tetragonal Ti₄CoCu₈Al₃ in P4/mmm, No. 123, -0.8% (001) biaxial strain by HISS → calculated band gap Eg 0.00 eV